{"compound": "cubic BN", "system": "substitutional Cl on the N site, charge +2, no free-carrier scattering, 1e20 defects/cm³", "method": "HSE06 (partly with r²SCAN force constants) + T-matrix and Boltzmann transport", "remark": "the same calculation in r2SCAN missed its lab check on dopants that give free carriers; from a small supercell, whose images affect the defect strongly", "lattice thermal conductivity at 300 K with defect scattering from the mass difference only [W/(m K)]": 539}
{"compound": "Fe", "space_group": "Im-3m", "system": "interstitial H, ferromagnetic, most stable site, H next to 4 Fe", "method": "RPBE", "H Bader charge [e]": -0.38, "H Bader volume [Å^3]": 3.1, "local magnetic moment on H [μB]": 0.02, "Δμ_tot relative to the defect-free crystal [μB]": 0.3}
{"compound": "the reaction CH2NH2* → CH2NH* + H* on Si-terminated NiSi2(111)", "method": "rev-vdW-DF2", "remark": "this method missed its lab check", "forward barrier Ea,fwd, referenced to the adsorbed reactant [eV]": 0.99}
{"compound": "hydroxylated m-HfO₂(-111) (2.3 terminal OH nm⁻², 2.3 bridging OH nm⁻²)", "system": "reaction O-H* + O-HfBr3* → (O)2HfBr2* + HBr (later ligand exchange; following O-H* + HfBr4 → O-HfBr3* + HBr; the grafted Hf is bonded to two O and one OH of the surface), 1.31 nm² cell", "method": "transition-state theory on rev-vdW-DF2//r²SCAN+rVV10", "remark": "r2SCAN+rVV10 missed its lab check on barriers; a lower path may exist; other bonds change too; the products lie above the transition state; the saddle may be that of another motion", "log10 k (k in s⁻¹) at 100 °C": -9.8, "log10 k (k in s⁻¹) at 200 °C": -4.9, "log10 k (k in s⁻¹) at 300 °C": -1.7, "log10 k (k in s⁻¹) at 400 °C": 0.5}
{"compound": "selenium–molybdenum neutral-atom pair in isolation", "system": "lowest electronic state found, positive if the Mo end is positive", "method": "scalar-relativistic r²SCAN", "μ at 0.3 Å separation [D]": -3.87, "μ at 0.35 Å separation [D]": 1.10, "μ at 0.4 Å separation [D]": 0.66, "μ at 0.45 Å separation [D]": -0.20, "μ at 0.5 Å separation [D]": -1.19, "μ at 0.6 Å separation [D]": -2.82}
{"compound": "(0001)-oriented wurtzite-type Al₀.₇₅Sc₀.₂₅N between B-terminated TiB₂(0001) electrodes at zero bias", "system": "8 cation planes thick, ordered alloy with zigzag chains of the rarer cation, AlB2-type TiB2 strained to fit the film, abrupt single-domain model", "method": "RPBE on r²SCAN+rVV10 geometries", "remark": "not checked against measurements; the electrode is strained by up to 6.8%", "out-of-plane electric field Ez inside the film (negative if antiparallel to P) [MV/cm]": 7.0}
{"compound": "wurtzite AlN", "system": "Al-on-N antisite defect, charge +3, spin 1/2, about C1 symmetry, nucleus: Al with 4 N at 1.87 to 1.91 Å, 4.68 Å from the atom with the most spin", "method": "r²SCAN on HSE06 geometries", "remark": "this charge is never the stable one; the isotropic part lacks core polarization", "isotropic hyperfine parameter a for ²⁷Al [MHz]": 25.4, "²⁷Al dipolar hyperfine coupling b (A∥ = a_iso + 2b) [MHz]": 2.04}
{"compound": "gaseous SiF2", "system": "name: silicon difluoride", "method": "CCSD(T)//ωB97X-D3(BJ)", "first vertical ionization energy [eV]": 11.21, "IP_ad [eV]": 10.77, "electron affinity E(optimized neutral) − E(optimized anion) [eV]": 0.25}